With HSE06 hybrid DFT, we obtain for tetragonal (P42/nmc) HfO2 co-doped with 3.12 at.% Al and 3.12 at.% Nb (cation basis) (stress-free, one quasi-random Hf30AlNbO64 cell) (remark: not checked against measurements; the tetragonal cell is distorted, and is tetragonal only on average) a calculated E_g (counting any defect levels) of 5.18 eV.
With HSE06 ΔSCF on r2SCAN geometries, we obtain for a Ga atom (neighbours O at 1.80, 1.93, 2.11 and 2.23 Å; H at 1.56 Å; nearest metal Ga at 2.89 Å; 1.56 Å from the defect) at interstitial H (charge -1; as H on metal; nearest metals Ga at 1.6 Å, Ga at 2.0 Å, Ga at 2.4 Å, In at 3.1 Å and Ga at 3.2 Å) in amorphous indium-gallium oxide (1:5 In:Ga) (remark: not checked against measurements; a learned potential made the glass; usually not the lowest form at this charge; without the cell's charged background, about 0.2 eV higher per unit of positive charge) a Ga 2p BE shift vs. mean Ga BE of the defect-free film of -0.30 eV.
With r2SCAN+rVV10, we obtain for an unsupported (101) nanosheet comprising 8 cationic layers of orthorhombic Pca21-ZrO2 (polar axis c, with 1 × (O replaced by N on the positive face and O replaced by F on the negative face) per 37 Å² cell) (remark: not checked against measurements; the k-mesh can miss a band edge) a depth of the bulk conduction band minimum below the vacuum level of the positive polar face of 2.11 eV and a χ (bulk CBM, P⁻ surface) of 3.03 eV.
With DFT-LDA, we obtain for polar Pca2₁ Hf0.5Zr0.5O2 with anion-site N at 9.38% and charge-compensating O vacancies at 4.69% of the O sites (stress-free, one quasi-random Hf16Zr16O55N6 cell, single domain, axis 1 the long one and 3 along the polarization as counted from fluorite) (remark: not checked against measurements; the polar phase is strongly distorted; a more distorted form of the stress-free polar phase is lower) an elastic stiffness coefficient c44 (Voigt notation) of 67 GPa, an elastic stiffness coefficient c55 (Voigt notation) of 69 GPa and an elastic stiffness coefficient c66 (Voigt notation) of 101 GPa.
With PBEsol on rescaled r2SCAN geometries, we obtain for an isolated 0.42 nm thick (110) slab of cubic aluminum [Fm-3m, #225] (3 atomic layers, 300 K, current along [001]) (remark: not checked against measurements) a width-normalized ballistic conductance of 6.75 G₀/nm, an area-normalized ballistic conductance of 1.23 ×10¹⁵ S/m², a ballistic conductance per unit area normalised by its bulk value of 0.793 and a σ/σ_bulk (same constant τ) of 0.662.
Calculations on the elementary step Al(N(CH3)2)I2* ⟶ AlI2* + N(CH3)2* on Al/Sc-terminated Al3Sc(111) with harmonic transition-state theory on r2SCAN+rVV10//rev-vdW-DF2 (remark: the same calculation in rev-vdW-DF2 missed its lab check on barriers) yield a log₁₀ of the forward rate constant k_f (s⁻¹) at 200 °C of 3.6, a log₁₀ of the forward rate constant k_f (s⁻¹) at 300 °C of 5.4, a log₁₀ of the forward rate constant k_f (s⁻¹) at 400 °C of 6.6, a log10 k_b (s⁻¹ per site, unit coverages) at 300 °C of 8.9 and a common logarithm of the reaction probability per molecule striking the surface from the gas at 300 °C of 0.0.
Calculations on H2 adsorbed on a full inhibitor layer of pivalic acid (bound by tBuCOOH + OH* → C5H9O2* + H2O; 3.6 per nm²) on amorphous Al2O3 with 7.2×10¹⁴ OH/cm² (1.11 nm² cell) with r2SCAN+rVV10 (remark: one patch of a glass that a learned potential made; the slab has a lower form) yield a minimum H(molecule)–C(surface) distance of 2.97 Å and a net Bader charge of the adsorbed molecule of 0.00 e.
Calculations on the reaction 1/2 Ni2Si(s) + Si2Cl6(g) → NiSi(s) + 3/2 SiCl4(g) with rev-vdW-DF2 (remark: not checked against measurements) yield a reaction energy (electronic) of -0.29 eV, a free energy of reaction, ΔG_r, at 200 °C and a partial pressure of 1 bar for each gas of -0.54 eV, a free energy of reaction, ΔG_r, at 300 °C and a partial pressure of 1 bar for each gas of -0.58 eV and a free energy of reaction, ΔG_r, at 400 °C and a partial pressure of 1 bar for each gas of -0.63 eV.
Calculations on a single gas-phase pair of neutral K and Mo atoms (lowest electronic state found, relative to the separate atoms) with scalar-relativistic CCSD(T) (remark: not checked against measurements) yield an interaction energy at a separation of 1.4 Å of 26.16 eV, an interaction energy at a separation of 1.5 Å of 17.87 eV, an interaction energy at a separation of 1.6 Å of 12.28 eV, an interaction energy at a separation of 1.8 Å of 6.119 eV and an interaction energy at a separation of 2 Å of 3.080 eV.
Calculations on the reaction [C2H5O]* + Mo(NtBu)2(NMe2)2 → NMe2* + [C2H5O]Mo(NtBu)2(NMe2) (Mo(NtBu)2(NMe2)2 = bis(tert-butylimido)bis(dimethylamido)molybdenum) at a full inhibitor layer of ethanol (bound by EtOH → C2H5O* + ½ H2; 5.9 per nm²) on bare Mo(110) (1.54 nm² cell, gas at 10 Pa) with transition-state theory on optB88-vdW//r2SCAN+rVV10 (remark: not checked against measurements; from a constrained structure, not a true saddle; the separated products may be too high; with estimated vibrations) yield a log10 of the site-normalized net reaction rate in s⁻¹ at 150 °C, with competing channels neglected of -16.8, a log10 of the site-normalized net reaction rate in s⁻¹ at 250 °C, with competing channels neglected of -14.8 and a log10 of the site-normalized net reaction rate in s⁻¹ at 350 °C, with competing channels neglected of -13.4.
With transition-state theory on rev-vdW-DF2//r2SCAN+rVV10, we obtain for MoOCl4 adsorbed on a full inhibitor layer of butanal (bound by butanal → C4H7O* + ½ H2; 5.6 per nm²), less one molecule per cell, on bare TiN(100) slab (1.78 nm² cell, gas at 10 Pa) (remark: not checked against measurements; its electronic state is in doubt; the adsorbed precursor is ionized, so this holds only at about one per cell; with estimated vibrations) a log10 of the equilibrium fractional coverage by the intact molecule at 400 °C, ignoring reactions of -3.7.
With ωB97M-V/SMD//B3LYP-D4 with 12 explicit outer waters plus a DLPNO-CCSD(T) correction found without them, we obtain for the aqueous equilibrium [NbO(OH)4(H2O)]⁻ + C4H6O6 ⇌ [NbO(C4H4O6)(OH)2]⁻ + 3 H2O (ligand, in any protonation state: L-tartrate) (remark: not checked against measurements, and ωB97M-V/SMD's mean absolute error on binding constants is 1.8 log units) a decimal logarithm of the equilibrium constant K at 25 °C of 9.9.